Formula & Symmetry & System & Method & Result \\
\hline
PdPtSb$_2$ & P$\bar{3}$m1, no. 164 & Sn$_\text{Sb}$, on 1 of 18 sublattice sites & HSE06 hybrid DFT & density of electronic states g(E) within roughly 0.4 eV on either side of the Fermi level 0.384 states/eV per atom \\
Ba$_2$CuO$_8$Pd$_5$ & P$\bar{4}$m2, no. 115 & - & r2SCAN meta-GGA & density of electronic states g(E) within roughly 0.4 eV on either side of the Fermi level 0.307 states/eV per atom; ΔE$_{mix}$ vs. Pm$\bar{3}$n BaCu$_3$O$_4$ and Pm$\bar{3}$n BaPd$_3$O$_4$ -10.01 meV atom⁻¹ \\
NbS$_5$V & P2$_1$/m, no. 11 & - & r²SCAN+D3(BJ) & density of electronic states g(E) within roughly 0.4 eV on either side of the Fermi level 0.378 states/eV per atom \\
Ca$_3$In$_3$Zn$_8$ & C2/m, no. 12 & neutral V$_\text{In}$ (12-fold site), supercell of 28 atoms & DFT (PBEsol) & density of electronic states g(E) within roughly 0.4 eV on either side of the Fermi level 0.460 states/eV per atom \\
C$_3$Sn$_2$Zr$_5$ & P$\bar{1}$, no. 2 & neutral V$_\text{Zr}$ (site 2 of 3), supercell of 30 atoms & r2SCAN meta-GGA & density of electronic states g(E) within roughly 0.4 eV on either side of the Fermi level 0.319 states/eV per atom \\
Ni$_5$Si$_2$ & P2/m, no. 10 & Ag$_\text{Ni}$ (11-fold site), on 1 of 20 sublattice sites & HSE06 hybrid DFT & density of electronic states g(E) within roughly 0.4 eV on either side of the Fermi level 0.285 states/eV per atom \\
Ge$_6$SiSn$_5$ & P1, no. 1 & - & HSE12s & density of electronic states g(E) within roughly 0.4 eV on either side of the Fermi level 0.052 states/eV per atom \\
La$_4$P$_2$SbSe & P2/m, no. 10 & - & SOGGA & density of electronic states g(E) within roughly 0.4 eV on either side of the Fermi level 0.318 states/eV per atom \\
Al$_4$Cu$_2$NiRh & C2, no. 5 & - & DFT-LDA & density of electronic states g(E) within roughly 0.4 eV on either side of the Fermi level 0.315 states/eV per atom \\
TiPt4Pd3Si8 & Pm & Co substituting for Pt (site 3 of 4), 1 in 8 & HSE06 hybrid DFT & density of electronic states g(E) within roughly 0.4 eV on either side of the Fermi level 0.268 states/eV per atom \\
ordered Hf$_{0.5}$Zr$_{0.5}$PdCuAl & P$\bar{4}$m2, no. 115 & - & DFT (PBEsol) & density of electronic states g(E) within roughly 0.4 eV on either side of the Fermi level 0.413 states/eV per atom \\
CaMg$_{11}$Pd & C2/m, no. 12 & neutral V$_\text{Pd}$, supercell of 52 atoms & HSE06 hybrid DFT & density of electronic states g(E) within roughly 0.4 eV on either side of the Fermi level 0.420 states/eV per atom \\